Calculated properties

compound; symmetry; functional; calculated Eg [eV]; expt.
YScO3; P21/m; PBEsol; 4.17; YScO3 (phase not stated): band gap = 5.8 eV (film, co-sputtered on Ge)